{"formula": "PdCo2Si6", "sg": "P-3m1", "xc": "r2SCAN", "computed band gap [eV]": 0.00}
{"formula": "ordered PtGe0.5Si0.5", "sg": "Pm", "case": "neutral Si_Ge (site 2 of 4), 32 atoms/cell", "xc": "r2SCAN", "avg. 1NN radial relaxation around the defect (+ outward, − inward) [Å]": -0.053, "maximum change in position of a host atom [Å]": 0.111}
{"formula": "Zr2CSe", "sg": "R-3m", "xc": "PET-MAD-S 1.6 (machine-learned potential)", "remark": "without LO-TO splitting", "maximum zone-center phonon frequency (no LO-TO splitting) [cm⁻¹]": 546}
{"formula": "InAlN2", "sg": "Pmc21", "case": "(010) surface, 11.5 Å film", "xc": "HSE06@PBE", "electron affinity (EA) [eV]": 3.91}
{"formula": "khatyrkite (Al2Cu)", "case": "(101)-oriented surface, d_slab = 9.4 Å", "xc": "r2SCAN", "work function [eV]": 4.65}
{"formula": "ZrTi3S4O4", "sg": "Cm", "xc": "revPBE", "electron effective mass m* [m₀]": 1.53}
{"formula": "ZrO2", "case": "(101) thin film, thickness ~15 Å, S replacing the outermost O atoms", "xc": "HSE06@PBE", "computed minimum direct energy gap [eV]": 3.540}
{"formula": "Ti5Al2C3 MAX phase", "case": "Nb_Ti (site 1 of 3), doped with 6.67% niobium", "xc": "PBE", "a-axis length [Å]": 3.082, "lattice parameter c [Å]": 48.55, "⟨d_NN⟩ (dopant site, 6-fold coordination) [Å]": 2.223, "relative variation of the volume per atom [%]": 0.537}